DFT results

crystal  space group  theory  remark  E_f [eV/atom]
trigonal BaZnCu2P2  P-3m1  LDA  -  -0.5
monoclinic ordered Sc2Se2.5S0.5  Pm  r2SCAN  -  -2.0
rhombohedral Sr2PtZn  R3m  rSCAN  -  -0.6
orthorhombic RbTe  Pbam  PET-OMAD-S (machine-learned potential)  -  -0.8
triclinic RbCdYBr5Cl  P1  HSE06  -  -1.8
monoclinic Rb2InScS4  P2/m  MACE-MPA-0 (machine-learned potential)  -  -1.3
tetragonal TaPb2CGe2  I-4m2  SevenNet-0 (machine-learned potential)  -  0.9
cubic ScPtAs  F-43m  TM  -  -1.0
rhombohedral LaInS2  R3m  r2SCAN  -  -1.6
orthorhombic FeNiPd7  Fmm2  MACE-MPA-0 (machine-learned potential)  -  -0.1
Sn2GeSe2S  Cm  r2SCAN  doubtful: it relaxed to a cell whose proportions differ from the given one's by over 8%  -0.3
tetragonal Li2CdI4  P-42m  r2SCAN  -  -1.2
hexagonal ScHfO2  P6_3/mmc  r²SCAN+rVV10  -  -2.8
tetragonal TiNbMoZn  P4mm  HSE06  -  -0.1
tetragonal ZrInAl2  I-4m2  HSE06  -  -0.4
orthorhombic CaAl2Se4  Cccm  PBEsol  -  -1.2